{"compound": "SiCH3/Ru(0001)", "method": "rev-vdW-DF2", "remark": "this method missed its lab check", "ΔE_f (vs. CH4(g), SiH4(g), H2(g)) [eV]": -1.57}